Simulation summary

C6 Ta2 V3 W1 (C2/m), neutral vanadium vacancy (site 1 of 2), relative to the pure elements, supercell of 24 atoms; PET-OMAD-S (machine-learned potential); ΔE$_f$ 4.17 eV
Ag1 Al5 Co1 Ru3 (Cm), neutral Al vacancy (next to 2 Ag, 4 Al, 1 Co and 3 Ru), relative to the pure elements, supercell of 30 atoms; HSE06 (remark: doubtful: it includes the strain energy of another functional's geometry); ΔE$_f$ 2.26 eV
CaPbTi2O6 (Amm2), neutral O vacancy (site 1 of 4), 30-atom cell, from the pure elements; PBEsol; ΔE$_f$ 5.57 eV
Mg1 O3 Zn2 (Amm2), neutral Mg on the Zn site (site 4 of 4), relative to the pure elements, supercell of 24 atoms; MACE-MPA-0 (machine-learned potential) (remark: doubtful: it includes the strain energy of another functional's geometry); ΔE$_f$ -2.61 eV
Cu8 In3 Sn1 (P3m1), neutral In vacancy (next to 12 Cu and 4 In), relative to the pure elements, supercell of 36 atoms; SOGGA (remark: doubtful: it includes the strain energy of another functional's geometry); ΔE$_f$ 0.81 eV
scandium monoselenide (P6$_3$/mmc), neutral Se vacancy (site 2 of 2), Sc-rich environment, 32 atoms per supercell; SCAN (remark: doubtful: it includes the strain energy of another functional's geometry); ΔE$_f$ 0.92 eV
Bi1 Li1 O6 Sc2 (R3), neutral Bi vacancy, relative to the pure elements, supercell of 40 atoms; PBEsol; ΔE$_f$ 9.73 eV
S1 Se1 W1 (Pm), neutral S vacancy (site 1 of 4), relative to the pure elements, supercell of 24 atoms; PET-OMAD-S+D3(BJ) (machine-learned potential); ΔE$_f$ 3.89 eV
Ti4MnSe8 (I-4m2), neutral Ti interstitial, 26-atom cell, from the pure elements; r2SCAN (remark: doubtful); ΔE$_f$ -1.20 eV
Mo14 Nb1 W1 (P4/mmm), neutral H interstitial defect, relative to the pure elements, supercell of 32 atoms; rev-vdW-DF2 (remark: doubtful: it includes the strain energy of another functional's geometry); ΔE$_f$ 0.58 eV
C2 Ga1 Zr3 (P6$_3$/mmc), neutral Zr on the Ga site, relative to the pure elements, supercell of 36 atoms; SOGGA (remark: doubtful: it includes the strain energy of another functional's geometry); ΔE$_f$ 1.58 eV
Hg1 Ir2 O6 (P$\bar{3}$1m), neutral Ir self-interstitial, relative to the pure elements, supercell of 27 atoms; AM05 (remark: doubtful: it includes the strain energy of another functional's geometry); ΔE$_f$ 0.76 eV
C6 Nb1 Ta3 V2 (P3m1), neutral C vacancy (site 6 of 6), relative to the pure elements, supercell of 48 atoms; r2SCAN; ΔE$_f$ 0.07 eV
Al6 Au1 Ba1 (P4/mmm), neutral Ba on the Al site (5-fold site), relative to the pure elements, supercell of 32 atoms; r2SCAN; ΔE$_f$ 1.68 eV
Cd1 Ga1 In1 O4 (Cm), neutral In vacancy (6-fold site), relative to the pure elements, supercell of 28 atoms; PBEsol; ΔE$_f$ 7.55 eV
ScHf2Ir9 (P4/mmm), neutral Ir vacancy (site 1 of 4), 24-atom cell, from the pure elements; r2SCAN; ΔE$_f$ 2.66 eV